{"formula": "Mg2Ir5GaB2", "sg": "P4/mbm", "case": "interstitial H", "xc": "r²SCAN", "E_b of one added H atom [eV]": -0.18, "ΔV_rel(H_i) [Å3]": 2.9, "change in total magnetic moment of the cell on adding one H atom [μ_B]": 0.00}
{"formula": "SrGa2B2O7(110) surface", "sg": "Cmcm", "xc": "r²SCAN", "surface energy per unit area [J/m^2]": 1.00}